1. NiHfAs₂, (100)-oriented film, roughly 10 angstroms thick, using the ordered phase's crystallographic axes: DFT-LDA D(E) averaged from about 0.2 eV below to about 0.2 eV above EF 0.705 states/eV per atom